Calculated properties

compound & space group & method & incompressibility [GPa] \\
\hline
Mg4PtAu3Sb4 & P-43m & r2SCAN meta-GGA & 86 \\